Al6In (space group C2/m), (100) facet, thickness t = 9.4 Å; PBE+D2; workfunction 4.1 eV
cadmium tin arsenide (space group R-3m), (11-20) facet, thickness t = 6.0 Å; rSCAN; workfunction 4.3 eV
CoSi3Th (space group I4mm), (100) facet, thickness t = 10.3 Å; r²SCAN; workfunction 4.0 eV
NaNbSSe (space group P-6m2), (11-20) facet, thickness t = 3.4 Å; LDA (remark: doubtful); workfunction 4.2 eV
In2Sr, film with its surfaces parallel to the (10-10) planes, ~9 Å thick, outermost In replaced by Mg; PBE; workfunction 2.9 eV
Rh4Ru3 (space group C2/m), (100) facet, thickness t = 8.9 Å; PBE; workfunction 4.7 eV
NiW, film with its surfaces parallel to the (110) planes, ~9 Å thick, outermost W replaced by Ru; r²SCAN; workfunction 4.7 eV
HfZrTiN3 (space group Imm2), (010) surface, 8.9 Å film; PBEsol; workfunction 2.4 eV
hafnium ditelluride, two-dimensional structure; PBEsol; workfunction 4.8 eV
CoGa3 (space group P4_2/mnm), (100) facet, thickness t = 15.7 Å; LDA; workfunction 4.7 eV
tetragonal YBa2Cu3O6 (space group P4/mmm), (101) surface, 7.4 Å film; PBE; workfunction 4.1 eV
S4V5 (space group I4/m), (110) facet, thickness t = 6.3 Å; PBEsol; workfunction 3.7 eV